When NaMn2SnS6 (space group C2/m) is calculated with r²SCAN (remark: the magnetic order is undecided), the largest atomic moment is 3.38 μB, the magnetisation is 0.00 T and the lead of parallel spins over the best other order is -2.6 meV per magnetic atom.
We ran r2SCAN+rVV10 on trigonal MnFeGe (space group #164) and found that its largest atomic moment is 3.67 μB, its magnetisation is 0.48 T, its size of the spin polarisation at Fermi level is 32 % and its lead of parallel spins over the best other order is -27 meV per magnetic atom.